Simulation summary

| compound | method | remark | result |
|---|---|---|---|
| Al–Br bond scission on Al-terminated Al<sub>3</sub>Ti(110) (*Al(CH<sub>3</sub>CH(CH<sub>2</sub>)CH<sub>3</sub>)Br<sub>2</sub> → *Al(CH<sub>3</sub>CH(CH<sub>2</sub>)CH<sub>3</sub>)Br + *Br) | rev-vdW-DF2 | - | length of the breaking Al-Br bond in the transition state 3.26 Å; rigid-slab imaginary frequency at the first-order saddle point, given as a positive number 36 cm⁻¹; q<sub>Bader</sub>(ads) at the TS -1.23 e; ZPVE correction to the forward barrier height 0.00 eV |
| surface dissociation step AlHBr<sub>2</sub>* + * → AlHBr* + Br* on Al/Sc-terminated Al<sub>3</sub>Sc(111) | rev-vdW-DF2 | the saddle has no imaginary mode on a rigid slab; the saddle is mainly another motion than the bond's breaking | length of the breaking Al-Br bond in the transition state 2.48 Å; q<sub>Bader</sub>(ads) at the TS -0.77 e; ZPVE correction to the forward barrier height 0.01 eV |
| AlBrCl2* dissociation to AlCl2* + Br* on the (110) face of the γ phase of TiAl, Al-terminated | rev-vdW-DF2 | - | length of the breaking Al-Br bond in the transition state 3.06 Å; rigid-slab imaginary frequency at the first-order saddle point, given as a positive number 48 cm⁻¹; q<sub>Bader</sub>(ads) at the TS -1.46 e; ZPVE correction to the forward barrier height -0.01 eV |
| Al–Br bond scission on Al-terminated Al<sub>3</sub>Ta(110) (*Al(N(CH<sub>3</sub>)<sub>2</sub>)Br<sub>2</sub> → *Al(N(CH<sub>3</sub>)<sub>2</sub>)Br + *Br) | rev-vdW-DF2 | - | length of the breaking Al-Br bond in the transition state 3.40 Å; rigid-slab imaginary frequency at the first-order saddle point, given as a positive number 37 cm⁻¹; q<sub>Bader</sub>(ads) at the TS -1.20 e; ZPVE correction to the forward barrier height -0.02 eV |